When Ce3NOSe2 in C2/m is calculated with r2SCAN meta-GGA, the mean Bader charge (Ce) is 1.88 e, the mean Bader charge (O) is -1.35 e, the mean Bader charge (N) is -1.65 e and the mean Bader charge (Se) is -1.31 e.

When RbKHF in R3m is calculated with r2SCAN meta-GGA, the mean Bader charge (Rb) is 0.82 e, the mean Bader charge (K) is 0.83 e, the mean Bader charge (H) is -0.77 e and the mean Bader charge (F) is -0.88 e.

We ran r²SCAN+rVV10 on AlBa2LaS5 in Cmc21 and found that its mean Bader charge (Ba) is 1.49 e, its mean Bader charge (La) is 1.89 e, its mean Bader charge (Al) is 2.31 e and its mean Bader charge (S) is -1.44 e.

When AuCaYZn in F-43m is calculated with r2SCAN meta-GGA, the mean Bader charge (Ca) is 1.34 e, the mean Bader charge (Y) is 1.61 e, the mean Bader charge (Au) is -1.91 e and the mean Bader charge (Zn) is -1.04 e.

We ran r²SCAN+rVV10 on AgGaS4Sn in I-4 and found that its mean Bader charge (Ag) is 0.43 e, its mean Bader charge (Ga) is 1.31 e, its mean Bader charge (Sn) is 1.59 e and its mean Bader charge (S) is -0.83 e.

We ran r²SCAN+rVV10 on C8H12CdN10O2 in Cc and found that its mean Bader charge (Cd) is 1.36 e, its mean Bader charge (C) is 0.77 e, its mean Bader charge (O) is -1.25 e, its mean Bader charge (N) is -0.64 e and its mean Bader charge (H) is 0.12 e.

When In6Y5 in Immm is calculated with r2SCAN meta-GGA, the mean Bader charge (Y) is 1.42 e and the mean Bader charge (In) is -1.18 e.

When Rb2Th(AsO4)2 in P21/c is calculated with r2SCAN meta-GGA, the mean Bader charge (Rb) is 0.88 e, the mean Bader charge (Th) is 2.90 e, the mean Bader charge (As) is 2.80 e and the mean Bader charge (O) is -1.28 e.

We ran r2SCAN meta-GGA on As2CuHf4Ni in Pm and found that its mean Bader charge (Hf) is 1.48 e, its mean Bader charge (Ni) is -1.47 e, its mean Bader charge (Cu) is -1.30 e and its mean Bader charge (As) is -1.57 e.

We ran r2SCAN meta-GGA on Ca4IrPt in C2/c and found that its mean Bader charge (Ca) is 1.22 e, its mean Bader charge (Ir) is -2.28 e and its mean Bader charge (Pt) is -2.60 e.

We ran r2SCAN meta-GGA on PdAu6Zn8 in R-3 and found that its mean Bader charge (Pd) is -0.16 e, its mean Bader charge (Au) is -0.73 e and its mean Bader charge (Zn) is 0.57 e.

We ran r2SCAN meta-GGA on AuHfNZr in Cmcm and found that its mean Bader charge (Hf) is 1.60 e, its mean Bader charge (Zr) is 1.72 e, its mean Bader charge (Au) is -1.31 e and its mean Bader charge (N) is -2.01 e.

When BCa2Pd6 in P4/mmm is calculated with r2SCAN meta-GGA, the mean Bader charge (Ca) is 1.35 e, the mean Bader charge (Pd) is -0.47 e and the mean Bader charge (B) is 0.12 e.

We ran r2SCAN meta-GGA on K3NaP2O6F2 in P-3m1 and found that its mean Bader charge (K) is 0.88 e, its mean Bader charge (Na) is 0.90 e, its mean Bader charge (P) is 3.85 e, its mean Bader charge (O) is -1.58 e and its mean Bader charge (F) is -0.86 e.

We ran r2SCAN meta-GGA on CrS4Tm2 in Pca21 and found that its mean Bader charge (Tm) is 1.99 e, its mean Bader charge (Cr) is 1.22 e and its mean Bader charge (S) is -1.30 e.

When Ge3La3Si in Imm2 is calculated with r2SCAN meta-GGA, the mean Bader charge (La) is 1.31 e, the mean Bader charge (Ge) is -1.07 e and the mean Bader charge (Si) is -0.72 e.